First-principles data

With r²SCAN molecular dynamics, we obtain for the recoil ejection of H from the surface of pristine Ge(100) in the p(2×2) buckled-dimer reconstruction after an uptake of 4.7 HF nm⁻² (individual trajectory of hydrogen recoiling perpendicularly outward from 0.16 Å below the slab's highest atom, initial kinetic energy 3.387 eV, 1 H–Ge bond to the surface, 0 K, 1.28 nm² cell) a pull-back force on H at 2.25 fs of 2.93 eV/Å, a pull-back force on H at 5.37 fs of 1.66 eV/Å, a pull-back force on H at 10.31 fs of 0.61 eV/Å and a pull-back force on H at 16.32 fs of 0.26 eV/Å.